Simulation summary

* ordered Cs0.25Rb0.25K0.5Cl (P2/m): DFT-HSE06 onset of strong absorption (10 per μm) 7.231 eV, reflectance at 589 nm 4.575 %, refractive index at 589 nm 1.544, extinction coefficient at 589 nm 0.000, refractive index at 193 nm 1.817, extinction coefficient at 193 nm 0.089
* FeSi (P21/c): DFT-r2SCAN lattice constant a 4.331 Å, lattice constant b 4.401 Å, lattice constant c 5.150 Å, density 6.442 g/cm³, mean distance to the nearest neighbour 2.298 Å, β of the conventional cell 118.2 °; vs measured: FeSi (P213): density = 6.16 g/cm³ (X-ray)
* Sc8AsP3Se4 (R-3m): DFT-PBEsol volume 19.1 Å³ per atom
* Ti2V6C4AsP3 (Cm): r²SCAN+rVV10 density of states within about 0.4 eV of the Fermi level 0.389 states/eV per atom